Calculated properties

Calculations on C10H10I2N2Pd (C2/m) with rVV10 (remark: doubtful: the cell isn't fully relaxed) yield a hole effective mass m_h* harmonically averaged over directions of 2.050 m0.